Calculated properties

[PBEsol on HSE06 geometries] 4H-carborundum (space group P63mc), Ti replacing Si neighboring Ga replacing Si, 4H polytype, charge 0, spin 1/2, on the hexagonal site of Si and the quasi-cubic site of Si, about Cs symmetry, nucleus: Si with 4 C at 1.85 to 1.90 Å, 1.85 Å from the atom with the most spin, mean of 2 alike (remark: probably depends on the cell's size; the isotropic part lacks core polarization): isotropic part of the ²⁹Si hyperfine tensor = 6.61 MHz, ²⁹Si dipolar hyperfine coupling T (A∥ = a_iso + 2T) = -0.31 MHz
[rev-vdW-DF2] interstitial Cl beneath the Si-terminated C49-TiSi2(021) surface, axes a < c < b, 1.2 Cl atoms/nm², most stable site up to 2.37 Å deep (remark: the real surface would probably be partly covered by its own adatoms; metastable, as a structure with a displaced host atom lies over 1 eV lower): z(Cl) − z(top atoms of clean surface) = -2.35 angstrom, distance between Cl and the closest Si atom = 2.11 angstrom, distance between Cl and the closest Ti atom = 2.38 angstrom, Bader charge on Cl = -1.01 e
[LAK on r2SCAN geometries] amorphous In-Ga-Zn oxide (In:Ga:Zn = 1:1:2), O atom (bonded to 1 In and 2 Ga at 1.88 to 2.16 Å), defect-free, quenched sample 8 (remark: such values missed their lab check; a learned potential made the glass): C_Q(¹⁷O) = 6.07 MHz
[rev-vdW-DF2] the reaction Co(tmeda)Cl2* → Co(CH3N(CH3)CH2CHN(CH3)CH3)Cl2* + H* on Si-terminated CoSi2(111) precovered with 8.1 H per nm², 1.49 nm² cell, tmeda: tetramethylethylenediamine (remark: this method missed its lab check on clean surfaces' barriers; an adsorbed state may be short-lived; it may split as it lands; the layer has a lower arrangement that the search missed; the barrier may be too low, as DFT didn't follow the whole path): reaction barrier measured from the adsorbed reactant = 1.88 eV